Calculated properties

With r²SCAN+rVV10, we obtain for germanium selenide (space group R-3m) a K/G of 1.50, a compressional wave velocity of 3.41 km/s, a shear wave velocity of 2.03 km/s, a mean acoustic wave velocity of 2.25 km/s, a T_Debye of 233 K and a minimum lattice thermal conductivity of 0.50 W/(m·K). With r²SCAN, we obtain for Ni2Pd3Au (space group P4/mmm) a principal EFG component Vzz at the Ni site of 5.09 ×10²¹ V/m², a nickel electric field gradient (EFG) asymmetry parameter of 0.00, an absolute value of the nuclear quadrupole coupling constant of nickel of 19.9 MHz and a highest ν_NQR(Ni) of 9.97 MHz. With r²SCAN, we obtain for CoFeHfSi2 (space group I-4m2) a number of 3p electrons per silicon atom in filled states of 3.0 and a barycentre of the filled part of the Si 3p band referenced to the Fermi energy of -4.19 eV. With r²SCAN, we obtain for GaIr5Sc4 (space group P4/mmm) a DOS at EF of 0.20 per eV per atom. With r²SCAN, we obtain for KRuIO6 (space group P312) a conduction-band density-of-states effective mass of 14 mₑ, a CB effective density of states at room temperature of 1.3e+21 per cm³, a ΔE to next CB (same spin) of 0.10 eV, a separation between the spin-up and spin-down conduction band minima of 1.18 eV, a hole effective mass mh* of 1.5 mₑ and a valence-band density-of-states effective mass of 2.3 mₑ. Calculations on CrNb3(PO4)6 (space group R3) with r²SCAN+U yield a spin splitting between the valence band edges of 0.80 eV and an absolute difference between majority- and minority-spin CBM energies of 0.01 eV. Calculations on VNb2Se4 (space group C2/m) with r²SCAN yield a d ln M/d ln V of 0.84 and a hydrostatic bulk modulus of 85.0 GPa. With r²SCAN, we obtain for RhCo2FeN (space group P4/mmm) a CIELAB lightness of 79, an a* (CIELAB colour) of -5, a b* of 1 and a chroma (C*ab) of 5.